First-principles data

When Al3B2P5 (space group R3m, no. 160) is calculated with DFT-r2SCAN, the a-axis length is 3.607 Å, the lattice parameter c is 45.28 Å, the density ρ is 2.514 g/cm^3 and the mean nearest-neighbour distance is 2.138 Å.
We ran HSE03 on SrPt2GaAl (space group I-4m2) and found that its calculated band-gap energy is 0.00 eV.